According to r2SCAN, LaPdGe (space group Imm2, #44) has a total magnetic moment per atom of 0.0 μB per atom. According to r2SCAN, BaCu4Te3 (space group Cmcm, #63) has a total magnetic moment per atom of 0.0 μB per atom. At the r2SCAN+rVV10 level, Bi2AuGeSe5 (space group P2/m) shows a total magnetic moment per atom of 0.0 μB per atom. At the r2SCAN level, Sr2TiTaO6 (space group I4/m) shows a total magnetic moment per atom of 0.0 μB per atom. At the r2SCAN level, YTiTaO6 (space group P312, #149) shows a total magnetic moment per atom of 0.0 μB per atom. According to r2SCAN+rVV10, NdRu2Ir2B4 (space group I4_1cd, #110) (remark: 4f moments left out) has a total magnetic moment per atom of 0.0 μB per atom. At the r2SCAN level, SrAuGe (space group P-6m2) shows a total magnetic moment per atom of 0.0 μB per atom. At the r2SCAN level, LiGaSi2O6 (space group C2/c, #15) shows a total magnetic moment per atom of 0.0 μB per atom. According to r2SCAN, MgInPb2 (space group P4/mmm) has a total magnetic moment per atom of 0.0 μB per atom. At the r2SCAN level, KCd4As3 (space group R-3m, #166) shows a total magnetic moment per atom of 0.0 μB per atom. At the r2SCAN level, NaSn3As4 (space group R-3m, #166) shows a total magnetic moment per atom of 0.0 μB per atom. According to PBEsol, ordered Ba0.25Sr0.75Cu2O4 (space group Cmmm, #65) has a total magnetic moment per atom of 0.0 μB per atom. At the PBEsol level, NaCuH3 (space group Pm-3m, #221) shows a total magnetic moment per atom of 0.0 μB per atom. At the HSE06 level, Cd6PtO8 (space group Fm-3m) shows a total magnetic moment per atom of 0.0 μB per atom. At the r2SCAN level, CeTh2O6 (space group Immm, #71) shows a total magnetic moment per atom of 0.0 μB per atom. At the PBE level, ScTcC2 (space group R-3m) shows a total magnetic moment per atom of 0.0 μB per atom. At the r2SCAN level, Ti2Os (space group P-3m1, #164) shows a total magnetic moment per atom of 0.4 μB per atom. At the PBE level, HfSnN2 (space group R3m, #160) shows a total magnetic moment per atom of 0.0 μB per atom. At the r2SCAN level, Rb4OF2 (space group I4/mmm, #139) shows a total magnetic moment per atom of 0.0 μB per atom. According to optB86b-vdW, WI2F6 (space group C2/m, #12) has a total magnetic moment per atom of 0.0 μB per atom. According to r2SCAN, Rb3RhH6 (space group P-3m1, #164) has a total magnetic moment per atom of 0.0 μB per atom. According to optB86b-vdW, Pb2HgBr6 (space group R-3, #148) has a total magnetic moment per atom of 0.0 μB per atom. At the HSE06 level, ZnSeO3 (space group Pnma, #62) shows a total magnetic moment per atom of 0.0 μB per atom. According to r2SCAN, RbPN2 (space group Fd-3m, #227) has a total magnetic moment per atom of 0.0 μB per atom.